DFT results

According to DFT (r2SCAN), PtLa2 (space group No. 36) has a mean Bader charge (La) of 1.04 e and a mean Bader charge (Pt) of -2.09 e. According to r2SCAN+rVV10, C3H10N10O (space group No. 2) has a mean Bader charge (C) of 1.19 e, a mean Bader charge (H) of 0.36 e, a mean Bader charge (O) of -0.67 e and a mean Bader charge (N) of -0.65 e. According to DFT (r2SCAN), DyRh2Zn20 (space group Fd-3m) has a mean Bader charge (Dy) of 1.43 e, a mean Bader charge (Rh) of -0.94 e and a mean Bader charge (Zn) of 0.02 e. According to r2SCAN+rVV10, C20H13BrClN3O (space group P-1) has a mean Bader charge (C) of 0.18 e, a mean Bader charge (H) of 0.07 e, a mean Bader charge (O) of -1.17 e, a mean Bader charge (N) of -0.99 e, a mean Bader charge (Br) of -0.09 e and a mean Bader charge (Cl) of -0.22 e. According to DFT (r2SCAN), ScKHBP2O9 (space group No. 2) has a mean Bader charge (K) of 0.89 e, a mean Bader charge (Sc) of 2.22 e, a mean Bader charge (H) of 0.62 e, a mean Bader charge (B) of 2.46 e, a mean Bader charge (P) of 3.90 e and a mean Bader charge (O) of -1.55 e. According to DFT (r2SCAN), ordered Sr0.5Ca0.5Zn2 (space group No. 216) has a mean Bader charge (Sr) of 1.22 e, a mean Bader charge (Ca) of 1.30 e and a mean Bader charge (Zn) of -0.63 e. At the DFT (r2SCAN) level, Al4AuCo3 (space group No. 123) shows a mean Bader charge (Co) of -1.72 e, a mean Bader charge (Au) of -2.52 e and a mean Bader charge (Al) of 1.92 e. At the DFT (r2SCAN) level, SrMg2Al2 (space group I4/mmm) shows a mean Bader charge (Sr) of 1.34 e, a mean Bader charge (Mg) of 1.30 e and a mean Bader charge (Al) of -1.98 e. At the DFT (r2SCAN) level, RhMg23Y6 (space group No. 225) shows a mean Bader charge (Y) of 1.39 e, a mean Bader charge (Mg) of -0.24 e and a mean Bader charge (Rh) of -2.74 e. According to DFT (r2SCAN), Re2AcO8Br (space group No. 12) has a mean Bader charge (Ac) of 2.43 e, a mean Bader charge (Re) of 2.97 e, a mean Bader charge (O) of -0.96 e and a mean Bader charge (Br) of -0.71 e. At the r2SCAN+rVV10 level, C14H42CdN4O16 (space group No. 5) shows a mean Bader charge (N) of -1.24 e, a mean Bader charge (H) of 0.35 e, a mean Bader charge (Cd) of 1.34 e, a mean Bader charge (C) of 0.64 e and a mean Bader charge (O) of -1.25 e. At the DFT (r2SCAN) level, Ho2In (space group P63/mmc) shows a mean Bader charge (Ho) of 1.06 e and a mean Bader charge (In) of -2.12 e.